We ran r²SCAN on B1 Pd5 (Cm) and found that its elastic stiffness constant C46 is -18.8 GPa.
We ran r2SCAN+rVV10 on Se1 Te1 Zr1 (C2/m) and found that its bare plasma frequency ωpl is 0.48 eV, its rms electron group velocity at EF is 2.66 ×10⁵ m/s, its ρλ is 641 ×10⁻¹⁶ Ω m², its lowest plasma frequency ωp is 0.20 eV, its plasma frequency along the direction where it is highest is 0.62 eV and its best-axis ρλ is 462 ×10⁻¹⁶ Ω m².